Calculated properties

We ran DD-RSH-CAM on P on F's site in rutile MgF2 (space group P42/mnm) and found that its d$_{min}$(P–F), q = +1 is 1.70 angstrom, its P displacement from the ideal lattice site, charge state +1 is 0.89 angstrom, its d$_{min}$(P–Mg), q = 0 is 2.31 angstrom, its P displacement from the ideal lattice site, charge state 0 is 0.18 angstrom, its d$_{min}$(P–Mg), q = -1 is 2.27 angstrom and its P displacement from the ideal lattice site, charge state -1 is 0.19 angstrom.